DFT results

Formula & Symmetry & Case & Functional & Remark & γ_surf [J/m2] \\
\hline
IrCo5 & Cm, monoclinic & (010) surface, 6.4 Å thick layer & PBEsol & - & 3.00 \\
NpAsS & P4/nmm & (100) surface, 3.8 Å film & r2SCAN & - & 0.66 \\
BaAs2Te2Se6 & P-1, triclinic & (110) surface, 4.3 Å thick layer & PET-OMat-S (machine-learned potential) & - & 0.12 \\
Co2Ni3Al2 & C2/m, monoclinic & (100) surface, 7.5 Å thick layer & HISS & doubtful: it includes the strain energy of another functional's geometry & 1.90 \\